Computed values

formula; space group; method; calculated band gap [eV]; experimental value
Li4Mg2HfZr3N8; R-3m, No. 166; HSE06 hybrid DFT; 2.4; -
Li3InSe2Cl2; P-4m2, No. 115; HSE06 hybrid DFT; 3.1; -
Zn4GeS6; Cc, No. 9; HSE06 hybrid DFT; 2.5; -
Ti7Mo2C6Sb2; C2/m, No. 12; r2SCAN meta-GGA; 0.0; -
AgRe8Te8Se8Cl31; P1, No. 1; HSE06+D3; 2.4; -
LaAlO3; I4/mcm; HSE06 hybrid DFT; 4.9; LaAlO3 (perovskite): band gap = 5.6 eV (d-state bandgap)
Yb3SiO; Pnma; HSE06 hybrid DFT; 0.0; -
Ba2LaTaO6; P21/c; HSE06 hybrid DFT; 5.1; -
Rb2GdLuO4 (rubidium gadolinium lutetium oxide); P2/m, No. 10; HSE06 hybrid DFT; 4.9; -
Cs2KY4CuTa8O28; C2; HSE06 hybrid DFT; 3.0; -
Hf(CN2)2; Pbcn; r2SCAN meta-GGA; 3.1; -
YAlO3; Pnma; HSE06 hybrid DFT; 7.4; -